Calculated properties

Formula, Symmetry, Method, Perceptual lightness L*, Color coordinate a*, b* coordinate in CIELAB colour space, Chroma in the CIE L*a*b* colour space
In₃Au₂CuY₂Ca, "Amm2, No. 38", r2SCAN meta-GGA, 80, 5, 9, 10
SrCaPd2Zn2, P-3m1, r2SCAN meta-GGA, 83, -6, 7, 9
Cu7Se2S2, Cmmm, r2SCAN meta-GGA, 61, -2, 0.00, 2
BaAuZn11, C2/m, r2SCAN meta-GGA, 89, 0.00, 0.00, 0.00
RhSbSe, "Pmn2₁, No. 31", r2SCAN meta-GGA, 76, 0.00, -2, 2
Hf₂BSe, "R3̄m, No. 166", r2SCAN meta-GGA, 68, 4, 4, 5
Al₂AuNi, "P4/mmm, No. 123", r2SCAN meta-GGA, 83, 0.00, -1, 1
Al₂La₂I, "P6₃/mmc, No. 194", r2SCAN+rVV10, 72, 2, 4, 5
Pd₂ScGe, "Cmcm, No. 63", r2SCAN meta-GGA, 75, 0.00, 1, 2
ordered Hf₀.₅Ti₀.₅Pd, "P4/mmm, No. 123", r2SCAN meta-GGA, 78, 2, 19, 19
FeLa₃, "P1̄, No. 2", r2SCAN meta-GGA, 80, -1, 0.00, 1
InCuLa, "P6̄2m, No. 189", r2SCAN meta-GGA, 81, -2, 5, 5